Simulation summary

zinc-blende Si₀.₅Ge₀.₅, zinc at the silicon position, an ordered alloy, charge 0, spin 1, about C3v symmetry, nucleus: Ge with 1 Zn at 2.37 Å and 3 Si at 2.39 Å, 3.99 Å from the atom with the most spin / HSE06 (remark: probably depends on the cell's size; rough, as it's sensitive to the k-mesh; the isotropic part lacks core polarization) / ⁷³Ge Fermi contact hyperfine interaction: 3.95 MHz / ⁷³Ge anisotropic hf coupling A_aniso (A∥ = A_iso + 2A_aniso): 0.34 MHz
metal-ferroelectric-metal stack of (111)-oriented Pca2_1 Hf₀.₅Zr₀.₅O₂ and Ir(111) electrodes at zero bias, 10 cation planes thick, ordered alloy, fcc Ir strained to fit the film, abrupt single-domain model, polarization counted from cubic fluorite / r2SCAN+rVV10 (remark: not checked against measurements) / polarisation perpendicular to the film for its central atomic structure at E = 0, relative to Fm-3m fluorite: 33.0 μC/cm2 / electric displacement D at the film center: 33.3 μC/cm2 / mid-film strain along the film normal, referenced to bulk with identical in-plane lattice constants: 0.0 % / average out-of-plane polar cation–anion displacement in the bulk: 0.17 Å
splitting of surface-bound AlH(CH₃)₂ into surface-bound Al(CH₃)₂ and H on the Al/Ni-terminated (110) face of NiAl already carrying 22.4 adsorbed nickel atoms per square nanometer, 0.94 nm² cell / RPBE//rev-vdW-DF2 (remark: an adsorbed state may be short-lived) / E_a,rev (from separately adsorbed products): 0.32 eV
BN (F-43m), recoiling N atom, bonded to 4 B, 184-atom cell at 0 K, kicked along [-0.2 -1 -0.57], 29° from pointing at a bonded neighbour, on a line that passes 0.8 Å from the B atom 1.4 Å ahead, one trajectory after a recoil of 35.7 eV / PBEsol on r2SCAN geometries (remark: not checked against measurements) / trajectory's peak potential energy above that of the defect-free crystal: 27.95 eV
α-quartz SiO₂ (P3₂21), hafnium at the silicon position neighboring an oxygen vacancy, charge +2, atom: O with 1 Si at 1.61 Å and 1 Hf at 1.94 Å, 1.9 Å from the defect / PBEsol ΔSCF on r2SCAN geometries (remark: such values missed their lab check; an unsure alignment) / O 1s XPS chemical shift relative to the defect-free host: 0.47 eV
clean Cu(110) single-crystal surface, ordered monolayer of the thiol C12H26S (R-SH → RS* + ½ H2, R = dodecyl), 4.46 molecules per nm², 2 per cell / rev-vdW-DF2 (remark: not checked against measurements) / work function Φ of the uncoated substrate: 4.72 eV
(001)-oriented polar orthorhombic ZrO₂ (space group Pca2_1) between short-circuited (110)-oriented molybdenum electrodes, 8 cation planes thick, bcc Mo strained to fit the film, abrupt single-domain model, polarization counted from cubic fluorite, with 1/2 N added for each outermost cation at its top interface, polarized toward the top interface, at the interface that the polarization points toward / r2SCAN+rVV10 (remark: not checked against measurements; the film reconstructed here) / number of contacts per unit area between film Zr and electrode Mo atoms: 30.0 per nm² / min. contact length (film Zr to electrode Mo): 2.83 Å / mean contact distance d(Zr_film–Mo_electrode): 3.45 Å
ordered Hf₀.₅Zr₀.₅O₂ (Pc), strontium at the hafnium position neighboring strontium at the hafnium position, polar orthorhombic phase, Hf and Zr in alternate (001) planes, charge -2 / r2SCAN / O Bader charge (one atom, 1.5 Å from the defect center): -0.72 e / O Bader charge (one atom, 2.0 Å from the defect center): -1.32 e / O Bader charge (one atom, 2.3 Å from the defect center): -1.32 e / O Bader charge (one atom, 2.7 Å from the defect center): -0.78 e / O Bader charge (one atom, 2.8 Å from the defect center): -1.33 e / O Bader charge (one atom, 2.9 Å from the defect center): -1.34 e
amorphous In-Ga-Zn oxide (In:Ga:Zn = 1:1:2), O atom (bonded to 1 In, 1 Ga and 2 Zn; to 1 Ga and 2 Zn without the defect; 3.62 Å from the defect) at interstitial H (charge -1; as a hydroxyl; nearest metals Zn at 2.5 Å, Zn at 2.6 Å, Ga at 2.7 Å, In at 2.9 Å and Zn at 3.0 Å) / HSE06 on r2SCAN geometries (remark: such values missed their lab check; a learned potential made the glass; metals trap two of the electrons, and in HSE06 such forms are almost never as stable as charge +1; includes a lasting rearrangement of the glass) / nuclear quadrupole coupling constant C_Q of ¹⁷O: -2.37 MHz
reaction Ru(chd)(CO)3* → Ru(CO)3* + chd* on Al-terminated RuAl(100) precovered with 22.3 Ru per nm², 1.61 nm² cell, chd: 1,3-cyclohexadiene / rev-vdW-DF2 (remark: this method missed its lab check on clean surfaces' barriers; the barrier may be too high, as the path starts above the reactants' lowest state; the program warned about an electronic state; the search may have missed a lower arrangement of the layer) / transition-state energy referenced to the vapour-phase reactant: -4.91 eV
the reaction Al(C2H5)(EtCp)* → Al(C2H5)* + (EtCp)* on Al-terminated Ni2Al3(10-11) / harmonic transition-state theory on rev-vdW-DF2 (remark: this method missed its lab check on barriers; the saddle has no imaginary mode on a rigid slab; the barrier may be too low, as DFT didn't follow the whole path) / log₁₀(k_−1/s⁻¹), reverse step, per site with θ = 1 for each reacting adsorbate, T = 300 °C: 6.8
bare In0.5Ga0.5As(110), etch step (*As)(*Br)GaBr2 → the surface without it + GaBr3(g) (GaBr3 leaving; once the site has reacted with 3 Br2), 1.46 nm² cell / r2SCAN+rVV10 (remark: its k-points omit Γ, so the gap may be too wide; the alloy is an ordered stand-in) / E_HOMO (slab, before reaction, vs. vacuum): -5.97 eV / E_LUMO − E_vac of the slab before reaction: -4.44 eV / E_HOMO − E_vac of the slab (after the step, any gaseous product desorbed): -5.53 eV / vacuum-aligned lowest unoccupied level of the product slab, free of gaseous products: -4.02 eV
Se-doped 3C-SiC (F-43m) with 6.25% of the C sites substituted (3.0×10²¹ cm⁻³), periodic array of neutral dopants, at the undoped r2SCAN lattice, no spin-orbit coupling / TASK on r2SCAN geometries (remark: not checked against measurements) / v_doped/v_undoped (band velocity at the Fermi surface, supercell folding corrected): 1.02 / retained spectral weight (unfolded band, Fermi surface): 73 % / Se character of the band at the Fermi surface: 5.0 % / contribution of the replaced host atom to the band at the Fermi surface before doping: 1.4 %
α-quartz GeO₂, aluminum at the germanium position neighboring an oxygen vacancy, in its lowest form at each charge / HSE06 (remark: the pair may not be bound; not checked against measurements) / algebraically smallest eigenvalue of P_ij, the elastic dipole tensor, in the -1 charge state with E_F at the valence-band edge (positive if the crystal expands): -4.6 eV / second-largest principal value of the elastic dipole tensor P_ij at q = -1 with the Fermi level at the valence band edge (positive sign for expansion): -0.1 eV / maximum principal elastic dipole, charge -1, E_F − E_VBM = 0 (positive for expansion): 2.5 eV
the reaction SiH4* → SiH3* + H* on Mo(321) precovered with 10.8 F per nm², 1.11 nm² cell / optB88-vdW//rev-vdW-DF2 (remark: not checked against measurements; the layer rearranges into a higher form than its reference, and a lower one may exist; an adsorbed state may be short-lived; it may split as it lands) / ΔE_rxn (species adsorbed separately): -0.30 eV
one H₂S molecule on free-standing graphene with a six-atom pore (one ring), dissociated and chemisorbed / RPBE-D3(0) on r2SCAN+rVV10 geometries (remark: one such state, which may not be the lowest) / magnitude of the largest atomic moment opposing the main one, in its PAW sphere: 0.52 μ_B / magnitude of the largest atomic moment in its PAW sphere: 0.52 μ_B
tetragonal HfSiO₄ (I4₁/amd), tungsten at the hafnium position / HSE06 (remark: a further charge may be stable) / q_max (stable charge states): 2 e / minimum stable charge q_min: -4 e
cubic Y2O3 (Ia-3), Si on Y's site next to a vacancy of Y, charge -2, on the Y site with 6 O at 2.25 to 2.33 Å, atom: Si with 4 O at 1.64 to 1.69 Å, part of the defect / HSE06 ΔSCF on r2SCAN geometries (remark: such values missed their lab check; the frozen core may make Si's shifts 10 to 20% too large) / Si 2p core-level binding energy shift relative to substitutional Si on the Y site in charge state +1: -0.84 eV
tetragonal NbAl₃ (I4/mmm), copper at the aluminum position, the lowest of the inequivalent sites / r2SCAN (remark: not checked against measurements) / Cu impurity formation energy, referenced to bulk Cu and bulk Al: 0.72 eV
amorphous In-Zn oxide (In:Zn = 2:1), O atom (bonded to 2 In and 1 Zn; to 3 In and 1 Zn without the defect; 3.68 Å from the defect) at interstitial H (charge -1; as a hydroxyl; nearest metals Zn at 2.5 Å, In at 2.6 Å, In at 2.6 Å, Zn at 2.7 Å and In at 2.9 Å) / HSE06 on r2SCAN geometries (remark: such values missed their lab check; a learned potential made the glass; it may ionize in a larger cell; metals trap two of the electrons, and in HSE06 such forms are almost never as stable as charge +1; includes a lasting rearrangement of the glass) / nuclear quadrupole coupling constant C_Q of ¹⁷O: 4.31 MHz
Y₂Si₂O₇ with an amorphous structure, one Ar atom, at one cell's lowest site, centred 2.48 Å from the nearest atom of the undisturbed glass, closest contact Ar to O 2.78 Å / rev-vdW-DF2 on r2SCAN+rVV10 geometries (remark: not checked against measurements; a learned potential made the glass) / binding energy of the dissolved species in the host (free gas as zero, negative if bound): 0.58 eV
uncovered (111) face of rhodium, reacted HI (split into I (on Rh) and H (on Rh)), coverage 1.01 per nm² / r2SCAN on r2SCAN+rVV10 geometries (remark: other products may be lower) / WF after adsorption: 4.86 eV
the reaction Si3H8* → SiH3SiH2* + SiH3* on Co/Si-terminated CoSi(100) precovered with 0.6 iPr-dad per nm², 1.56 nm² cell, iPr-dad: 1,4-diisopropyl-1,4-diazabutadiene / harmonic transition-state theory on r2SCAN+rVV10//rev-vdW-DF2 (remark: the same calculation in rev-vdW-DF2 missed its lab check on clean surfaces' barriers; the energy of spin polarization is rev-vdW-DF2's; the slab's lower magnetic state isn't used) / log₁₀(k_−1/s⁻¹), reverse step, per site with θ = 1 for each reacting adsorbate, T = 300 °C: 2.7
antipolar o-HfO₂ (Pbca) with 6.25% of cation sites occupied by Mg and 6.25% by Mo, stress-free, one quasi-random Hf28Mg2Mo2O64 cell / LDA (remark: not checked against measurements) / smallest of the three pseudocubic lattice parameters: 4.929 Å / middle pseudocubic lattice parameter: 4.990 Å / long-axis lattice parameter of the pseudocubic cell: 5.156 Å
diffusion of Mg along the coincidence interface between Ir(111) and Ti-terminated TiN(111), matched at 16:13 surface cells, rotated by 13.9°, TiN strained by 0.8% and 0.8% / PBEsol (remark: the same calculation in r2SCAN missed its lab check; an idealized interface; metastable, as the host can rebuild around the defect) / energy of the Mg_Ir–V_Ir pair relative to the most stable Mg state there: 1.42 eV
amorphous In-Zn oxide (In:Zn = 5:1), O atom (bonded to 2 In and 2 Zn at 1.97 to 2.28 Å), defect-free, quenched sample 4 / LAK on r2SCAN geometries (remark: such values missed their lab check; a learned potential made the glass; the sign means little, as η is near 1) / nuclear quadrupole coupling constant C_Q of ¹⁷O: -3.05 MHz
non-crystalline In–Ga–Zn oxide with [In]:[Ga]:[Zn] = 5:1:6, Zn atom (bonded to 5 O; 3.88 Å from the defect) at an O vacancy with one H 2.6 Å away (charge -1; as H on metal; the missing O was bonded to 2 In and 2 Zn; the metals nearest to the vacant site are In at 1.6 Å, In at 1.9 Å, Zn at 2.6 Å, Zn at 2.7 Å and Zn at 2.9 Å) / r2SCAN (remark: not checked against measurements; a learned potential made the glass; it may ionize in a larger cell; metals trap two of the electrons, and in HSE06 such forms are almost never as stable as charge +1; without the cell's charged background, about 0.2 eV higher per unit of positive charge; with the core hole its sign may differ) / Zn 1s XPS binding energy shift (initial-state approximation) referenced to the mean of all Zn sites in the defect-free film: -0.59 eV / Zn 1s binding energy shift in the initial-state approximation, relative to the same atom without the defect: 0.09 eV
amorphous In-Ga-Zn oxide (In:Ga:Zn = 3:1:1), Zn atom (neighbours O at 1.90, 1.92 and 2.04 Å; H at 1.76 Å; nearest metal In at 3.03 Å; 1.71 Å from the defect) at an O vacancy holding one H (charge +1; as H on metal; the missing O was bonded to 2 In and 2 Zn; nearest metals Zn at 1.7 Å, Zn at 1.8 Å, In at 2.5 Å, In at 2.7 Å and Zn at 3.6 Å) / HSE06 ΔSCF on r2SCAN geometries (remark: not checked against measurements; a learned potential made the glass; without the cell's charged background, about 0.2 eV higher per unit of positive charge) / core-electron binding energy shift ΔCEBE of Zn 2p from the Zn mean in the defect-free film: 0.61 eV
Ga-Zn-O in the amorphous phase (Ga:Zn at. ratio 1:1), O atom (bonded to 1 Ga and 3 Zn at 1.91 to 2.04 Å), defect-free, quenched sample 3 / LAK on r2SCAN geometries (remark: such values missed their lab check; a learned potential made the glass) / nuclear quadrupole coupling constant C_Q of ¹⁷O: -1.91 MHz
clean TiN(100) surface, ordered monolayer of the thiol C12H23F3S (R-SH → RS* + ½ H2, R = 12,12,12-trifluorododecyl) / BEEF-vdW on rev-vdW-DF2 geometries (remark: this kind of calculation missed its lab check) / most stable coverage by energy per molecule (among 3.2, 3.74 and 4.48): 3.20 molecules/nm²
gas-phase protolysis MoHCp(CO)3 + HCOOH → Mo(HCOO)Cp(CO)3 + H2 / ωB97X-D3(BJ) / S(products) − S(reactants) at 298 K and 1 bar: -50.3 J/(mol K) / ΣZPE(products) − ΣZPE(reactants): -19.0 kJ/mol
NH₂* → NH* + H* on Ir(111) precovered with 7.8 × 10¹⁴ NH cm⁻², 1.03 nm² cell / harmonic transition-state theory on r2SCAN+rVV10//rev-vdW-DF2 (remark: the same calculation in rev-vdW-DF2 missed its lab check on clean surfaces' barriers; the layer has a lower arrangement that the search missed; the barrier may be far too high, as the path may not begin at the reactant's lowest pose; the barrier may be too low, as DFT didn't follow the whole path) / base-10 logarithm of the forward reaction rate constant in s⁻¹ at 200 °C: -3.9 / base-10 logarithm of the forward reaction rate constant in s⁻¹ at 300 °C: -1.0 / base-10 logarithm of the forward reaction rate constant in s⁻¹ at 400 °C: 0.9 / log₁₀(k_−1/s⁻¹), reverse step, per site with θ = 1 for each reacting adsorbate, T = 300 °C: 0.5